First-principles data

Mg3AgCu2 in P4/mmm, neutral Cu-site vacancy, 24-atom cell, from the pure elements; PET-OMAD-S (machine-learned potential); formation energy 0.43 eV
boron carbide (B13C2), O substitutional on B (next to 5 B and 1 C), 1 in 52; BEEF-vdW; density of states within about 0.4 eV of the Fermi level 0.135 states/eV per atom
Ag8Cu in P-1, (001)-oriented surface, 12.2 Å film; HSE06; density of states within about 0.2 eV of the Fermi level 0.225 states/eV per atom
Pt4GaSi in P4/mmm, Zn substituting for Ga, 1 in 4; PBEsol; density of states within about 0.4 eV of the Fermi level 0.218 states/eV per atom
ZnInPS in R3m; PBEsol; bulk modulus 68 GPa
ordered PtS0.8Se1.2 in P3m1; optB88-vdW; formation energy -0.44 eV per atom
Au2SnSb in R-3m, (11-20)-oriented surface, 14.2 Å film; LDA; density of states within about 0.2 eV of the Fermi level 0.493 states/eV per atom
FeSi-type PdAl, (110)-oriented surface, 10.3 Å film; MACE-MPA-0 (machine-learned potential); surface energy 1.58 J/m²
Co3Cu2Al8 in Cmmm, (110)-oriented surface, 6.5 Å film; r2SCAN; work function 4.27 eV
Sr5AgO6 in C2/m; PBEsol (remark: without LO-TO splitting); highest zone-center phonon 435 cm⁻¹
SnTaO3 in C2; mBEEF; formation energy -2.33 eV per atom
TaRuRhGe in I-4m2; PET-OMat-S (machine-learned potential); elastic constant C11 234.7 GPa; elastic constant C12 236.0 GPa; elastic constant C13 178.5 GPa; elastic constant C33 333.7 GPa; elastic constant C44 54.32 GPa